| formula | symmetry | functional | result |
|---|---|---|---|
| Hf2N2S | P-3m1 | r2SCAN shifted to the HSE06 gap | calculated absorption edge offset above Eg 1.64 eV; E_onset (direct absorption, α = 10/μm) 4.23 eV; linear absorption coefficient (direct transitions, 589 nm) 0.00 per μm; ideal solar conversion efficiency of a 0.5 micron thick PV cell without phonon-assisted absorption 0.8 % |
| Cu₂AsS₃ | Cmc2₁ | DFT (r2SCAN) | Cu 3d PDOS at EF (states/eV/Cu atom) 0.60; As 4s PDOS at EF (states/eV/As atom) 0.088; As 4p PDOS at EF (states/eV/As atom) 0.12; S 3p PDOS at EF (states/eV/S atom) 0.60 |